According to transition-state theory on optB88-vdW//r2SCAN+rVV10, bis(ethylcyclopentadienyl)ruthenium adsorbed on a full inhibitor layer of phenol (bound by phenol + OH* → C6H5O* + H2O; 4.1 per nm²) on a-SiO2 with a surface OH coverage of 4.1 per nm² (1.45 nm² cell, gas at 10 Pa) (remark: not checked against measurements; one patch of a glass that a learned potential made; the slab has a lower form; with estimated vibrations) has a lg θeq for molecular adsorption at 250 °C, with no reactions considered of -4.0. At the optB88-vdW//r2SCAN+rVV10 level, the reaction HfCl4 → HfCl4* (between the inhibitors) at a full inhibitor layer of 3-hexyne (bound by hexyne + H* → C6H11*; 2.8 per nm²) on model native oxide of Cu: Cu2O(100), bridging OH coverage 5.6 per nm² (1.43 nm² cell) (remark: not checked against measurements) shows a ΔE_rxn (separated reactants → adsorbed products) of -1.46 eV.